Q: What does DFT-r2SCAN give for Ga8Np3Pt3 (space group Immm, no. 71)?
A: The density is 11.87 g/cm³, the cohesive energy is 4.45 eV/atom and the states at Fermi level is 0.365 per eV per atom.

Task: estimate the DFT-PBE result for Li2PtO3 (space group C2/m).
Answer: density 7.40 g/cm³, energy above competing phases -131 meV/atom and cohesive energy 4.36 eV/atom